conversion of adsorbed CH2CO and adsorbed oxygen into adsorbed CHCO and adsorbed OH on Ru(10-11); rev-vdW-DF2 (remark: not checked against measurements); reaction energy E_rxn, non-interacting separate adsorbates 0.36 eV
conversion of adsorbed CH2CCH2 and adsorbed oxygen into adsorbed CH2CCH and adsorbed OH on Mo(111); optB88-vdW//rev-vdW-DF2 (remark: not checked against measurements); reaction energy E_rxn, non-interacting separate adsorbates -0.03 eV